Calculated properties

LDA run on 3R-WS2 (R3m), sheet, 3 layers (remark: doubtful) finished: E_vac − E_CBM = 4.18 eV
PBEsol run on SrCaPBr, (110) film, about 9 Å thick (on the ordered crystal's own axes), with Cd for the outermost Ca finished: electronic density of states near the Fermi level (within about 0.2 eV) = 0.347 states/eV per atom
PBE run on Ta2NbSnTe4Se4, ultrathin sheet finished: electronic density of states near the Fermi level (within about 0.4 eV) = 0.520 states/eV per atom
PBE run on MgS (P63mc, no. 186), neutral vacant Mg site (site 3 of 4), 64-atom simulation cell finished: net magnetic moment of the simulation cell (spin only) = 2 Bohr magnetons, maximum atom-resolved spin moment = 0.552 Bohr magnetons